## WHgO₄ (space group C2/c)
r2SCAN+rVV10 results
magnetic moment: 0.00 Bohr magnetons per atom